Calculated properties

HISS run on O at an interstitial site near the interface between (112̄0)-oriented 4H-SiC and its SiO₂ overlayer, depth 7.4 Å in 4H-SiC (interface 2), coordination 1C+2Si for q = +2, 4Si for q = -2 (remark: one site in one model; one charge is only metastable; the same calculation in HSE06 missed its lab check) finished: Fermi level above the 4H-SiC VBM at which charge states +2 and +1 have equal formation energy = -0.25 eV, Fermi level above the 4H-SiC VBM at which charge states 0 and -1 have equal formation energy = 4.04 eV